DFT results

fluorinated monoclinic HfO2(-111), with 18.3 F per nm², etch step *HfF5 + HCl(g) → *HfF5-Cl + H (on 1 F) (HCl splitting its H-Cl bond), 1.31 nm² cell by HSE06-D3(BJ)//r2SCAN+rVV10 (remark: not checked against measurements; the surface is metastable, as it has a lower form) -> adsorption energy before reaction (negative if bound) -0.35 eV
fcc Ir(111) / 1 atomic plane of rock-salt TiN(001) / fcc Ir(111) junction, listed from the bottom up, matched at 16:11:16 surface cells, strained by up to 2.4%, each crystal's close-packed rows turned from the last one's by 4° then 4°, the two leads aligned by PBEsol + Landauer transport (remark: the same calculation in r2SCAN missed its lab check on sharp joins of pure metals; an idealized interface) -> specific resistance 1.27 fΩ m², mean electron reflection probability 71.0 %, Landauer conductance per area 0.5584 ×10¹⁵ S/m²
amorphous indium zinc oxide with an atomic In:Zn ratio of 2:1, O atom (bonded to 3 In; 1.85 Å from the defect) at interstitial H (charge +1; as a hydroxyl; nearest metals In at 2.6 Å, Zn at 2.6 Å, In at 2.7 Å, In at 3.1 Å and In at 3.2 Å) by HSE06 on r2SCAN geometries (remark: such values missed their lab check; a learned potential made the glass; includes a lasting rearrangement of the glass) -> quadrupole coupling C_Q of ¹⁷O 4.29 MHz
gas-phase reaction GeMe3(CH2tBu) → GeMe3 + CH2tBu by a collision-limit estimate on ωB97M(2)//PBE0-D3(BJ) (remark: not checked against measurements) -> log10 of an upper bound on the high-pressure rate constant in s⁻¹ (200 °C) -16.1, log10 of an upper bound on the high-pressure rate constant in s⁻¹ (300 °C) -9.8, log10 of an upper bound on the high-pressure rate constant in s⁻¹ (400 °C) -5.3
bare Si(001)-2×1 in a supercell containing four dimers, reaction SiH4(g) → SiH3* + H* (dissociative adsorption) at the two atoms of one dimer (bare Si and bare Si), 1.18 nm² cell by transition-state theory on HSE06-D3(BJ)//r2SCAN+rVV10 (remark: r2SCAN+rVV10 missed its lab check on barriers) -> log10 of the rate of crossing the barrier in s⁻¹ (from the gas at 1 Torr, per free site, 400 °C) 4.2, log10 of the rate of crossing the barrier in s⁻¹ (from the gas at 1 Torr, per free site, 600 °C) 3.9, log10 of the rate of crossing the barrier in s⁻¹ (from the gas at 1 Torr, per free site, 800 °C) 3.8, log10 of the rate of crossing the barrier in s⁻¹ (from the gas at 1 Torr, per free site, 1000 °C) 3.8, log10 of the rate constant of crossing the barrier in s⁻¹ (from the adsorbed state, 400 °C) 10.2, log10 of the rate constant of crossing the barrier in s⁻¹ (from the adsorbed state, 600 °C) 10.6
amorphous gallium zinc oxide with an atomic Ga:Zn ratio of 1:2, O atom (neighbours Ga at 1.86 Å (which has 4 O), Ga at 1.88 Å (4 O), Zn at 2.11 Å (4 O); 2.46 Å from the defect) at interstitial H (charge -1; as H on metal; nearest metals Zn at 1.6 Å, Zn at 1.8 Å, Ga at 2.8 Å, Ga at 2.9 Å and Ga at 3.1 Å) by LAK ΔSCF on r2SCAN geometries (remark: not checked against measurements; a learned potential made the glass; usually not the lowest form at this charge; without the cell's charged background, about 0.2 eV higher per unit of positive charge) -> core-level O 1s binding-energy shift (relative to its element's mean in the defect-free film) -0.10 eV
α-aluminum oxide, Ir in an interstitial position, charge -1, atom: Ir with 3 O at 1.99 to 2.41 Å and 3 Al at 2.20 to 2.29 Å, part of the defect by DFT (r2SCAN) -> Bader charge of Ir (ground state) -1.04 e
3C-silicon carbide [F-43m], carbon–silicon divacancy, 3C polytype, charge +1, spin 3/2, about C3v symmetry, nucleus: Si with 4 C at 1.88 to 1.89 Å, 4.61 Å from the atom with the most spin, mean of 6 alike by hybrid DFT (HSE06) (remark: a state with opposed spins is lower; not HSE06's ground state) -> net spin on the atom (in its Voronoi cell) 0.007 electrons, net s spin on the atom (in its PAW sphere) 0.001 electrons, net p spin on the atom (in its PAW sphere) 0.003 electrons, net d spin on the atom (in its PAW sphere) 0.001 electrons